Computed values

r²SCAN predicts that an O atom (bonded to 2 Ga and 1 Zn; to 2 Ga and 2 Zn without the defect; 2.68 Å from the defect) at an O vacancy (charge +2; the missing O was bonded to 1 In and 2 Ga; nearest metals Ga at 1.9 Å, Ga at 2.2 Å, In at 2.3 Å, Zn at 2.8 Å and Zn at 2.9 Å) in non-crystalline InGaZnO$_4$ (remark: not checked against measurements; a learned potential made the glass; without the cell's charged background, about 0.2 eV higher per unit of positive charge; with the core hole its sign may differ) has an initial-state O 1s core-level binding energy shift relative to the O average in the defect-free film of -0.28 eV and a change in the atom's initial-state O 1s binding energy on introducing the defect of -0.18 eV.